First-principles data

Calculations on the MgLuAlO₄(112̄0) surface in R3m (8.4 Å thick film) with BEEF-vdW (remark: doubtful: it includes the strain energy of another functional's geometry) yield a surface energy per unit area of 1.2 J m⁻². With r2SCAN+D3(BJ), we obtain for the Li₂CaBr₄(110) surface in C2/m (16.2 Å thick film) a surface energy per unit area of 0.3 J m⁻². With HISS, we obtain for the Au₅Ag₆Ga(001) surface in Immm (6.0 Å thick film) (remark: doubtful: it includes the strain energy of another functional's geometry) a surface energy per unit area of 1.0 J m⁻². With HSE06 hybrid DFT, we obtain for the BaMgGe(110) surface in P2₁3 (15.3 Å thick film) a surface energy per unit area of 0.6 J m⁻². With DFT (PBEsol), we obtain for the MoCS(010) surface in Cmc2₁ (15.1 Å thick film) a surface energy per unit area of 1.1 J m⁻². Calculations on the barium metaniobate(010) surface in C2/m (7.8 Å thick film) with DFT-LDA (remark: doubtful: it includes the strain energy of another functional's geometry) yield a surface energy per unit area of 0.8 J m⁻². Calculations on the Nb₅Mo₄Ru(101) surface in P4/mmm (12.5 Å thick film) with DFT (PBEsol) yield a surface energy per unit area of 3.3 J m⁻². Calculations on the MnRh₅Cu₂(100) surface in I4/mmm (9.4 Å thick film) with PET-OMat-S (machine-learned potential) yield a surface energy per unit area of 2.1 J m⁻². With r2SCAN meta-GGA, we obtain for the strontium iron niobate(010) surface in P2₁/c (11.1 Å thick film) (remark: not the ground state) a surface energy per unit area of 1.2 J m⁻². With r2SCAN meta-GGA, we obtain for the Ru₂ZnAl₃(101) surface in P4/mmm (5.8 Å thick film) a surface energy per unit area of 2.5 J m⁻². Calculations on the HgP₂(112̄0) surface in Cm (10.0 Å thick film) with r2SCAN meta-GGA yield a surface energy per unit area of 0.4 J m⁻². With r2SCAN+SOC, we obtain for the BaAgSn(100) surface in P4/nmm (9.7 Å thick film) a surface energy per unit area of 0.6 J m⁻². Calculations on the LiScPdGe(110) surface in F4̄3m (8.8 Å thick film) with HSE06 hybrid DFT (remark: doubtful: it includes the strain energy of another functional's geometry) yield a surface energy per unit area of 1.1 J m⁻². With r2SCAN meta-GGA, we obtain for the Bi₃GaO₆(001) surface in P2₁/c (4.1 Å thick film) (remark: doubtful: the cell's symmetry or starting geometry may have kept it from a lower structure) a surface energy per unit area of 0.8 J m⁻². With r2SCAN meta-GGA, we obtain for the Pd₇In(100) surface in I4/mmm (5.9 Å thick film) a surface energy per unit area of 1.6 J m⁻². Calculations on the Au₃InSb₂(110) surface in I4/mmm (8.4 Å thick film) with r2SCAN meta-GGA yield a surface energy per unit area of 0.4 J m⁻². Calculations on the HfRhAs(101̄0) surface in P6̄2m (11.4 Å thick film) with HSE06 hybrid DFT (remark: doubtful: it includes the strain energy of another functional's geometry) yield a surface energy per unit area of 2.1 J m⁻². Calculations on the TaPd₅Al₄(101) surface in P4/mmm (11.6 Å thick film) with vdW-DF2 (remark: doubtful: it includes the strain energy of another functional's geometry) yield a surface energy per unit area of 1.2 J m⁻². With r2SCAN+rVV10, we obtain for the (11-20) surface of Sc4ZnC2Bi in P-6m2 (8.4 Å film) (remark: doubtful: it includes the strain energy of another functional's geometry) a surface energy per unit area of 1.4 J m⁻². With vdW-DF3-opt2, we obtain for the LaPdPb(101̄0) surface in P6̄2m (13.4 Å thick film) (remark: doubtful: it includes the strain energy of another functional's geometry) a surface energy per unit area of 1.1 J m⁻². Calculations on the ordered Mg₂In₂.₅Ga₀.₅(100) surface in P1̄ (10.2 Å thick film) with DFT-LDA (remark: doubtful: it includes the strain energy of another functional's geometry) yield a surface energy per unit area of 0.7 J m⁻². With DFT (PBEsol), we obtain for the YAuAgAl(110) surface in F4̄3m (7.1 Å thick film) a surface energy per unit area of 1.1 J m⁻². Calculations on the (11-20) surface of Mn2ZnC in R-3m (7.0 Å film) with HSE06 hybrid DFT (remark: doubtful: it includes the strain energy of another functional's geometry) yield a surface energy per unit area of 1.9 J m⁻². With MACE-MPA-0 (machine-learned potential), we obtain for the VWGeSi₃(010) surface in Amm2 (6.8 Å thick film) a surface energy per unit area of 1.6 J m⁻². With rMS-RPBEl, we obtain for the (100) surface of CaNi4Sb2 in P42/mnm (11.3 Å film) (remark: doubtful: it includes the strain energy of another functional's geometry) a surface energy per unit area of 0.8 J m⁻². With DFT (PBEsol), we obtain for the NaLi₂LaP₂(112̄0) surface in P3̄m1 (4.3 Å thick film) a surface energy per unit area of 0.8 J m⁻². With optPBE-vdW, we obtain for the (001) surface of VCoSi in Pnma (6.8 Å film) (remark: doubtful: it includes the strain energy of another functional's geometry) a surface energy per unit area of 2.9 J m⁻². Calculations on the Ti₃AlO(110) surface in Cmcm (5.8 Å thick film) with r2SCAN+D3(BJ) yield a surface energy per unit area of 2.5 J m⁻². Calculations on the YCo₂Ge₂(100) surface in I4/mmm (7.8 Å thick film) with DFT (PBEsol) yield a surface energy per unit area of 2.0 J m⁻². Calculations on the Zr₂FeSi₂(100) surface in P4/mbm (12.3 Å thick film) with DFT-LDA (remark: doubtful: it includes the strain energy of another functional's geometry) yield a surface energy per unit area of 2.5 J m⁻². Calculations on the NbRu₃Co₂Al₄(110) surface in P4mm (8.5 Å thick film) with BEEF-vdW (remark: doubtful: it includes the strain energy of another functional's geometry) yield a surface energy per unit area of 2.1 J m⁻². With r2SCAN meta-GGA, we obtain for the (0001) surface of Ir2CoAl4 in R-3m (19.9 Å film) a surface energy per unit area of 1.6 J m⁻².